First-principles data

r2SCAN predicts that FeMo₂Ni₃ in P6₃/mmc, #194 has a mean Bader effective charge Q_B of Mo of 0.50 e, a mean Bader effective charge Q_B of Fe of 0.20 e and a mean Bader effective charge Q_B of Ni of -0.40 e.

r2SCAN gives Sc2PdSn in P21/m a hyperbolic window width of 0.00 eV and a mean imaginary dielectric constant ε₂ due to interband transitions at wavelengths of 800 to 2500 nm of 38.

r2SCAN gives Au₁₅La₂Sn₂ in R-3m, #166 a first-neighbor distance r(Au–Au) of 2.73 angstrom, a first-neighbor distance r(Sn–Sn) of 2.85 angstrom and a distance between the nearest lanthanum and gold atoms of 3.33 angstrom.

r2SCAN gives AgHfS₄Tm in Imma, #74 a mean Bader effective charge Q_B of Ag of 0.50 e, a mean Bader effective charge Q_B of Tm of 1.98 e, a mean Bader effective charge Q_B of Hf of 2.27 e and a mean Bader effective charge Q_B of S of -1.19 e.

r2SCAN predicts that Au₄Sb₃Sn in Imm2, #44 has an interband part of Im ε(ω) at a photon energy of 0.5 eV of 157, an interband part of Im ε(ω) at a photon energy of 0.75 eV of 60, an interband part of Im ε(ω) at a photon energy of 1 eV of 35, an interband part of Im ε(ω) at a photon energy of 1.25 eV of 26, an interband part of Im ε(ω) at a photon energy of 1.5 eV of 22 and an interband part of Im ε(ω) at a photon energy of 2 eV of 19.

r2SCAN shifted to the HSE06 gap gives BrCs₃Mo₂O₇ in P6₃/mmc, #194 a refractive index for 589 nm light polarised normal to the c axis of 1.89 and an index of refraction for c-polarized light (589 nm) of 1.81.

r2SCAN gives SrIr2GeAs in I4mm a R at λ = 450 nm of 40 %, a R at λ = 550 nm of 44 %, a R at λ = 633 nm of 48 % and a R at λ = 650 nm of 49 %.

r2SCAN+rVV10 gives GeORbSSeTl in C2/m, #12 a CBM effective mass of 0.89 m0.

r2SCAN gives PaS₃Sc in Cmcm, #63 an electron effective mass along the c axis of 3.0 m0, a m_e*[100] of 3.6 m0 and an electron effective mass along the b axis of 6.9 m0.

r2SCAN predicts that F₉K₅Th in Cmc2₁, #36 has a principal component of the electric field gradient at the thorium site of -16.9 ×10²¹ V/m², a η_Q(Th) of 0.49, an absolute value of eQV_zz/h at the thorium nucleus of 1271 MHz and a maximum thorium nuclear quadrupole resonance (NQR) frequency of 366 MHz.

r2SCAN+rVV10 predicts that K4CuAgSb2 in C2/m has a mean Bader effective charge Q_B of K of 0.74 e, a mean Bader effective charge Q_B of Cu of -0.23 e, a mean Bader effective charge Q_B of Ag of -0.37 e and a mean Bader effective charge Q_B of Sb of -1.18 e.

r2SCAN predicts that In₃SnSr₂ in Cm, #8 has a R at λ = 450 nm of 60 %, a R at λ = 550 nm of 62 %, a R at λ = 633 nm of 55 % and a R at λ = 650 nm of 53 %.